DFT results

r2SCAN+rVV10 gives the reaction Si-O + CH3OH → Si-OCH3 + H-O of one molecule with one Si-O bond in organosilicate glass (SiCOH) with CH2 as a quarter of its bridges (modelled as Si32C16O48H32) (at one 1.62 Å bond picked as typical, with the attacked Si bonded to 3 O and 1 C, and the leaving O to 2 Si at an angle of 133° to the bond, at the transition state) (remark: the glass is a bond-switching model; the highest of 2 saddles) a Bader atomic charge Q of the attacked silicon centre of 3.14 e, a Bader charge on the leaving O atom of -1.52 e, an AIM charge on the oxygen atom from the reactant molecule of -1.36 e and a net Bader charge on the transferring H of 0.66 e. r2SCAN+rVV10 predicts that the reaction Si-O + CH3OH → Si-OCH3 + H-O of one molecule with one Si-O bond in a-HfSiO₄ (a single Si–O bond of 1.6 Å picked for a low-lying TS, where the attacked Si has 4 O neighbours and the leaving O has 1 Si and 1 Hf, inclined at 151° to the bond, in the reacted structure) (remark: a learned potential made the glass; other bonds change too; the attacked bond doesn't fully break) has a Bader atomic charge Q of the attacked silicon centre of 3.23 e, a Bader charge on the leaving O atom of -1.41 e, an AIM charge on the oxygen atom from the reactant molecule of -1.36 e and a net Bader charge on the transferring H of 0.64 e. r2SCAN+rVV10 gives the reaction Si-O + H2S → Si-SH + H-O of one molecule with one Si-O bond in H-containing amorphous SiOCN (11 at.% H, simulated as Si₄₀O₄₀N₁₈C₁₀H₁₄) (at one 1.68 Å bond picked for a low product, with the attacked Si bonded to 2 O, 1 N and 1 C, and the leaving O to 2 Si at an angle of 153° to the bond, before the molecule comes) (remark: the glass is a bond-switching model) a Bader atomic charge Q of the attacked silicon centre of 3.04 e and a Bader charge on the leaving O atom of -1.63 e. r2SCAN+rVV10 gives the reaction Si-O + HCl → Si-Cl + H-O of one molecule with one Si-O bond in amorphous SiOₓ with x = 1.5 (modelled as Si44O66) (at one 1.66 Å bond picked for a low transition state, with the attacked Si bonded to 3 O and 1 Si, and the leaving O to 2 Si at an angle of 121° to the bond, in the product) (remark: the glass is a bond-switching model) a Bader atomic charge Q of the attacked silicon centre of 1.93 e, a Bader charge on the leaving O atom of -1.46 e, an AIM charge on the chlorine atom from the reactant molecule of -0.76 e and a net Bader charge on the transferring H of 0.65 e.